## CaAg3Au (I4mm), 197Au Mössbauer spectrum
r2SCAN meta-GGA results
QS(Au): -3.16 mm/s
EFG V_zz (Au): -29.8 ×10²¹ V/m²
Au-site field-gradient asymmetry parameter: 0.00

## YbAu2Si2 (I4/mmm), Mössbauer hyperfine parameters of 197Au
r2SCAN meta-GGA results
QS(Au): -0.92 mm/s
EFG V_zz (Au): -8.68 ×10²¹ V/m²
Au-site field-gradient asymmetry parameter: 0.00

## V4CoAuC2 (P-6m2), Mössbauer hyperfine parameters of 197Au
r2SCAN meta-GGA results
QS(Au): -1.83 mm/s
EFG V_zz (Au): -17.2 ×10²¹ V/m²
Au-site field-gradient asymmetry parameter: 0.03

## AuGeS (Pmn21), Mössbauer hyperfine parameters of 197Au
r2SCAN meta-GGA results
QS(Au): -0.93 mm/s
EFG V_zz (Au): -8.66 ×10²¹ V/m²
Au-site field-gradient asymmetry parameter: 0.25

## Cu4Au2Al (Cmmm), 197Au Mössbauer spectrum
r2SCAN meta-GGA results
QS(Au): 2.02 mm/s
EFG V_zz (Au): 17.3 ×10²¹ V/m²
Au-site field-gradient asymmetry parameter: 0.79

## Ge2IrTe2Se2 (C2/m), Mössbauer hyperfine parameters of 193Ir
r²SCAN+rVV10 results
QS(Ir): 1.39 mm/s
EFG V_zz (Ir): 8.88 ×10²¹ V/m²
Ir-site field-gradient asymmetry parameter: 0.30

## Ca2AuO2Cl (R-3m), Mössbauer hyperfine parameters of 197Au
r2SCAN meta-GGA results
QS(Au): -4.78 mm/s
EFG V_zz (Au): -45.1 ×10²¹ V/m²
Au-site field-gradient asymmetry parameter: 0.00

## Sr5PdAu2 (I4/mcm), Mössbauer hyperfine parameters of 197Au
r2SCAN meta-GGA results
QS(Au): -1.40 mm/s
EFG V_zz (Au): -13.0 ×10²¹ V/m²
Au-site field-gradient asymmetry parameter: 0.34